Calculated properties

With RPBE, we obtain for Cd_Al at the Σ7 (321)[-111] STGB in fcc Al (uniaxial tensile strain along the GB normal at 0 K with fixed transverse dimensions, one cadmium atom per 0.30 nm² of GB, bicrystal of 52 sites, 4.9 Å wide at its narrowest, 14 Å between GBs) (remark: not checked against measurements; the boundary with Cd rearranged before its highest stress) a relative change in theoretical tensile strength from the clean GB of -24.9 %.